First-principles data

We ran HSE06 on As on Ga's site with added H near the interface of Al2O3 on cation-terminated In0.5Ga0.5As(001) (3.1 Å into the In0.5Ga0.5As from interface 1, the upper cation-terminated (001) face of In0.5Ga0.5As against Al2O3) (remark: one site in one model; one charge is only metastable; its depth differs with its charge; this method missed its lab check) and found that its ε(0/-1) − E_VBM, In0.5Ga0.5As is 0.74 eV.